Calculated properties

## amorphous InGaZnO_x (In/Ga/Zn molar ratio 1/1/4), O atom (neighbours Zn at 1.90 Å (which has 3 O), Zn at 1.97 Å (4 O), Zn at 1.98 Å (4 O), Zn at 2.25 Å (5 O); 2.46 Å from the defect) at interstitial H (charge 0; as H on metal; nearest metals Zn at 1.7 Å, In at 2.0 Å, Zn at 2.7 Å, In at 2.8 Å and Zn at 3.2 Å)
DFT (r2SCAN) results
remark: a learned potential made the glass; the structure isn't a minimum in HSE06; this form is never the stable one in HSE06
isotropic ¹⁷O hyperfine coupling: -19.5 MHz
principal ¹⁷O hyperfine value (smallest in size): 1.2 MHz
principal ¹⁷O hyperfine value (middle in size): 1.4 MHz
principal ¹⁷O hyperfine value (largest in size): -61.2 MHz

## a-InGaZnO4 (cooling rate 3 K/ps), O atom (neighbours Ga at 1.87 Å (which has 4 O), Ga at 1.98 Å (5 O), In at 2.16 Å (5 O); 2.53 Å from the defect) at interstitial H (charge 0; as H on metal; nearest metals In at 2.0 Å, Ga at 2.1 Å, Ga at 2.7 Å, Ga at 2.7 Å and In at 2.8 Å)
HSE06 on r2SCAN geometries results
remark: a learned potential made the glass; the structure isn't a minimum in HSE06; this form is never the stable one in HSE06
isotropic ¹⁷O hyperfine coupling: -9.2 MHz
principal ¹⁷O hyperfine value (smallest in size): 5.8 MHz
principal ¹⁷O hyperfine value (middle in size): 6.2 MHz
principal ¹⁷O hyperfine value (largest in size): -39.5 MHz

## amorphous In-Ga mixed oxide with a molar In-to-Ga ratio of 1:5, O atom (neighbours Ga at 1.83 Å (which has 4 O), Ga at 1.90 Å (5 O), Ga at 1.98 Å (6 O); 2.98 Å from the defect) at an O vacancy holding two H (charge +1; as H2; the missing O was bonded to 3 Ga; nearest metals Ga at 2.2 Å, Ga at 2.2 Å, Ga at 2.5 Å, In at 3.5 Å and Ga at 3.7 Å)
HSE06 on r2SCAN geometries results
remark: not checked against measurements; a learned potential made the glass; it may ionize in a larger cell; this form is never the stable one in HSE06
isotropic ¹⁷O hyperfine coupling: -49.8 MHz
principal ¹⁷O hyperfine value (smallest in size): -43.9 MHz
principal ¹⁷O hyperfine value (middle in size): -44.1 MHz
principal ¹⁷O hyperfine value (largest in size): -61.5 MHz

## amorphous Ga-Zn mixed oxide with a molar Ga-to-Zn ratio of 5:1, O atom (neighbours Ga at 1.83 Å (which has 4 O), Ga at 1.97 Å (5 O), Zn at 2.00 Å (3 O); 3.5 Å from the defect) at an O vacancy holding one H (charge 0; as H on metal; the missing O was bonded to 3 Ga; nearest metals Ga at 1.8 Å, Ga at 1.9 Å, Ga at 2.8 Å, Ga at 2.9 Å and Zn at 3.4 Å)
HSE06 on r2SCAN geometries results
remark: not checked against measurements; a learned potential made the glass; the structure isn't a minimum in HSE06; this form is never the stable one in HSE06
isotropic ¹⁷O hyperfine coupling: -26.7 MHz
principal ¹⁷O hyperfine value (smallest in size): -21.4 MHz
principal ¹⁷O hyperfine value (middle in size): -21.4 MHz
principal ¹⁷O hyperfine value (largest in size): -37.3 MHz

## amorphous Ga-Zn mixed oxide with a molar Ga-to-Zn ratio of 1:2, O atom (neighbours Ga at 1.84 Å (which has 3 O), Zn at 1.92 Å (4 O), Zn at 2.16 Å (4 O); 3.21 Å from the defect) at an O vacancy (charge +1; the missing O was bonded to 1 Ga and 3 Zn; nearest metals Ga at 1.6 Å, Zn at 2.3 Å, Zn at 2.4 Å, Zn at 2.5 Å and Ga at 3.5 Å)
DFT (r2SCAN) results
remark: not checked against measurements; a learned potential made the glass; this form is never the stable one in HSE06
isotropic ¹⁷O hyperfine coupling: -37.4 MHz
principal ¹⁷O hyperfine value (smallest in size): -24.8 MHz
principal ¹⁷O hyperfine value (middle in size): -25.1 MHz
principal ¹⁷O hyperfine value (largest in size): -62.5 MHz

## amorphous Ga-Zn mixed oxide with a molar Ga-to-Zn ratio of 1:5, O atom (neighbours Zn at 1.89 Å (which has 3 O), Zn at 1.99 Å (3 O), Zn at 1.99 Å (4 O), Zn at 2.05 Å (4 O); 2.97 Å from the defect) at an O vacancy (charge +1; the missing O was bonded to 5 Zn; nearest metals Zn at 2.2 Å, Zn at 2.2 Å, Zn at 2.3 Å, Zn at 2.4 Å and Zn at 2.7 Å)
LAK on r2SCAN geometries results
remark: not checked against measurements; a learned potential made the glass; it may ionize in a larger cell; this form is never the stable one in HSE06
isotropic ¹⁷O hyperfine coupling: -78.0 MHz
principal ¹⁷O hyperfine value (smallest in size): -69.0 MHz
principal ¹⁷O hyperfine value (middle in size): -69.0 MHz
principal ¹⁷O hyperfine value (largest in size): -96.0 MHz

## amorphous Ga-Zn mixed oxide with a molar Ga-to-Zn ratio of 1:1, O atom (neighbours Ga at 1.84 Å (which has 3 O), Zn at 1.90 Å (4 O), Zn at 1.94 Å (4 O); 5.69 Å from the defect) at an O vacancy holding one H (charge 0; as H on metal; the missing O was bonded to 1 Ga and 3 Zn; nearest metals Zn at 1.7 Å, Zn at 2.0 Å, Ga at 2.2 Å, Zn at 2.3 Å and Ga at 3.3 Å)
HSE06 on r2SCAN geometries results
remark: not checked against measurements; a learned potential made the glass; this form is never the stable one in HSE06
isotropic ¹⁷O hyperfine coupling: -49.7 MHz
principal ¹⁷O hyperfine value (smallest in size): -38.1 MHz
principal ¹⁷O hyperfine value (middle in size): -38.7 MHz
principal ¹⁷O hyperfine value (largest in size): -72.5 MHz

## amorphous InGaZnO_x (In/Ga/Zn molar ratio 1/3/6), O atom (neighbours Ga at 1.88 Å (which has 4 O), Zn at 2.00 Å (3 O), Zn at 2.05 Å (4 O), Zn at 2.38 Å (5 O); 2.46 Å from the defect) at an O vacancy (charge +1; the missing O was bonded to 1 Ga and 3 Zn; nearest metals Zn at 1.7 Å, Zn at 1.9 Å, Zn at 2.2 Å, Zn at 2.9 Å and Ga at 2.9 Å)
DFT (r2SCAN) results
remark: not checked against measurements; a learned potential made the glass; this form is never the stable one in HSE06
isotropic ¹⁷O hyperfine coupling: -33.2 MHz
principal ¹⁷O hyperfine value (smallest in size): -27.4 MHz
principal ¹⁷O hyperfine value (middle in size): -27.5 MHz
principal ¹⁷O hyperfine value (largest in size): -44.8 MHz

## amorphous In-Ga oxide (In:Ga = 1:2), O atom (neighbours Ga at 1.87 Å (which has 5 O), Ga at 1.95 Å (5 O), In at 2.11 Å (3 O); 3.83 Å from the defect) at an O vacancy holding one H (charge 0; as H on metal; the missing O was bonded to 1 In and 3 Ga; nearest metals Ga at 2.1 Å, In at 2.1 Å, Ga at 2.3 Å, Ga at 2.4 Å and Ga at 3.3 Å)
DFT (r2SCAN) results
remark: not checked against measurements; a learned potential made the glass; this form is never the stable one in HSE06
isotropic ¹⁷O hyperfine coupling: -41.3 MHz
principal ¹⁷O hyperfine value (smallest in size): -31.1 MHz
principal ¹⁷O hyperfine value (middle in size): -31.3 MHz
principal ¹⁷O hyperfine value (largest in size): -61.3 MHz

## amorphous Ga2O3 (a-Ga2O3), O atom (neighbours Ga at 1.85 Å (which has 4 O), Ga at 1.94 Å (4 O), Ga at 1.98 Å (5 O); 3.49 Å from the defect) at an O vacancy (charge +1; the missing O was bonded to 3 Ga; nearest metals Ga at 1.9 Å, Ga at 2.3 Å, Ga at 2.9 Å, Ga at 3.2 Å and Ga at 3.5 Å)
LAK on r2SCAN geometries results
remark: not checked against measurements; a learned potential made the glass; this form is never the stable one in HSE06
isotropic ¹⁷O hyperfine coupling: -49.5 MHz
principal ¹⁷O hyperfine value (smallest in size): -40.1 MHz
principal ¹⁷O hyperfine value (middle in size): -40.4 MHz
principal ¹⁷O hyperfine value (largest in size): -68.0 MHz

## amorphous In-Ga-Zn oxide (In:Ga:Zn = 2:1:3), O atom (neighbours Ga at 1.86 Å (which has 3 O), Zn at 2.02 Å (5 O), In at 2.39 Å (6 O), In at 2.41 Å (6 O); 2.91 Å from the defect) at an O vacancy (charge +1; the missing O was bonded to 1 In, 1 Ga and 2 Zn; nearest metals Ga at 1.8 Å, Zn at 2.2 Å, Zn at 2.3 Å, In at 2.5 Å and Zn at 3.5 Å)
HSE06 on r2SCAN geometries results
remark: not checked against measurements; a learned potential made the glass; this form is never the stable one in HSE06
isotropic ¹⁷O hyperfine coupling: -37.0 MHz
principal ¹⁷O hyperfine value (smallest in size): -25.7 MHz
principal ¹⁷O hyperfine value (middle in size): -25.9 MHz
principal ¹⁷O hyperfine value (largest in size): -59.2 MHz

## amorphous In-Ga-Zn oxide (In:Ga:Zn = 1:1:2), O atom (neighbours Ga at 1.87 Å (which has 4 O), Zn at 1.93 Å (4 O), In at 2.06 Å (3 O); 3.46 Å from the defect) at an O vacancy (charge +1; the missing O was bonded to 1 In, 1 Ga and 2 Zn; nearest metals In at 1.8 Å, Zn at 2.4 Å, Zn at 2.4 Å, Ga at 2.7 Å and Zn at 3.4 Å)
LAK on r2SCAN geometries results
remark: not checked against measurements; a learned potential made the glass; this form is never the stable one in HSE06
isotropic ¹⁷O hyperfine coupling: -35.5 MHz
principal ¹⁷O hyperfine value (smallest in size): -24.1 MHz
principal ¹⁷O hyperfine value (middle in size): -24.5 MHz
principal ¹⁷O hyperfine value (largest in size): -58.0 MHz